DFT results

We ran HSE06 on r2SCAN geometries on a Zn atom (bonded to 3 O; 2.54 Å from the defect) at interstitial H (charge -1; as a hydroxyl; nearest metals Zn at 2.4 Å, In at 2.5 Å, Zn at 2.5 Å, Zn at 2.9 Å and Ga at 3.1 Å) in a-InGaZnO4 at a low density of 4.75 g/cm³ (remark: such values missed their lab check; a learned potential made the glass; metals trap two of the electrons, and in HSE06 such forms are almost never as stable as charge +1) and found that its ⁶⁷Zn quadrupolar coupling constant C_Q is -53.1 MHz.